{"compound": "monoclinic Cu₅V₂O₁₀", "space_group": "P2₁/c", "method": "r²SCAN+U", "calculated minimum vertical gap between the valence and conduction bands [eV]": 1.52}
{"compound": "cubic Mg₂Ge₃O₈", "space_group": "P4₃32", "method": "r²SCAN", "shear modulus G [GPa]": 63, "Young's modulus of elasticity [GPa]": 167}
{"compound": "monoclinic Sc₄GeTe₃", "space_group": "P2/c", "method": "r²SCAN", "magnetization M [Bohr magnetons per atom]": 0.00}
{"compound": "rhombohedral Sc₃GaO₆", "space_group": "R3̄", "method": "G0W0 from r²SCAN (with r²SCAN's spin-orbit coupling added)", "calculated lowest direct G₀W₀ quasiparticle gap including SOC [eV]": 7.18, "calculated ΔEg (direct minus fundamental, SOC-corrected G0W0) [eV]": 0.08}
{"compound": "rhombohedral CdInSbSe", "space_group": "R3m", "method": "r²SCAN+rVV10", "BTE-calculated LTC along the a axis at 300 K using r2SCAN [W/mK]": 6.01, "component of the lattice thermal conductivity tensor along b at 300 K (DFT-r2SCAN, BTE) [W/mK]": 6.01, "r2SCAN BTE lattice thermal conductivity along c at 300 K [W/mK]": 5.63, "r2SCAN BTE mean free path Λ50 at 50% thermal conductivity accumulation at 300 K [nm]": 109.5, "isotropic average of the lattice thermal conductivity tensor at 300 K without isotopic disorder (phonon Boltzmann equation, r2SCAN meta-GGA) [W/mK]": 5.94, "four-phonon contribution to the total scattering rate of heat-carrying phonons at 300 K (BTE, r2SCAN) [%]": 24.7}
{"compound": "cubic TiV₂O₄", "space_group": "Fd3̄m", "method": "r²SCAN+U", "Debye sound velocity [km s⁻¹]": 4.31, "maximum speed of sound in any direction [km s⁻¹]": 7.76, "slowest speed of sound in any crystal direction [km s⁻¹]": 3.77, "polycrystalline acoustic impedance [MRayl]": 35.3, "amorphous limit of the lattice thermal conductivity at 300 K from the Cahill model [W/mK]": 1.33}
{"compound": "τ-MnAl", "space_group": "P4/mmm", "method": "r²SCAN", "site magnetic moment (max.) [μ_B]": 3.17, "spontaneous magnetization [T]": 0.00, "absolute spin polarisation at the Fermi level [%]": 0.00, "energy of the lowest non-ferromagnetic order relative to the ferromagnetic state [meV per magnetic atom]": -47, "experimental value": "MnAl (L1_0, P4/mmm): saturation magnetisation = 0.704 T (298 K); MnAl (τ, P4/mmm): ordered moment = 1.94 μB (for Mn)"}
{"compound": "Cu7Ga", "space_group": "Fm-3m", "method": "r²SCAN", "magnetization M [Bohr magnetons per atom]": 0.00}
{"compound": "tetragonal Y₄TaN₅", "space_group": "I4", "method": "r²SCAN", "shear modulus G [GPa]": 130, "Young's modulus of elasticity [GPa]": 309}
{"compound": "monoclinic Mg₂NiTa₂O₈(100) surface", "space_group": "C2/c", "method": "r²SCAN+U", "surface energy σ [J m-2]": 1.11}
{"compound": "sulvanite Cu₃NbSe₄", "space_group": "P4̄3m", "method": "r²SCAN", "electronic part of the relative permittivity at the r²SCAN level": 7.18}
{"compound": "orthorhombic Mn₃Al₄(110) surface", "space_group": "Immm", "method": "r²SCAN", "electron work function [eV]": 4.47}
{"compound": "monoclinic AlV₃O₉(111) surface", "space_group": "C2/c", "method": "r²SCAN", "remark": "may be polar", "surface energy σ [J m-2]": 0.71}
{"compound": "cubic Y₃Ni₃Sb₄", "space_group": "I4̄3d", "method": "GGA-PBEsol", "V/N [Å^3/atom]": 20.5}
{"compound": "Co5Ni7", "space_group": "Cmmm", "method": "r²SCAN", "ρ [g/cm3]": 9.24, "E_compound − E_competing phases [meV/atom]": 19, "E_coh [eV atom⁻¹]": 4.66, "electronic density of states at the Fermi level N(EF) [per eV per atom]": 0.79}
{"compound": "hexagonal BaZn₃Al₂(202̄1) surface", "space_group": "P6/mmm", "method": "r²SCAN+rVV10", "surface energy σ [J m-2]": 0.81}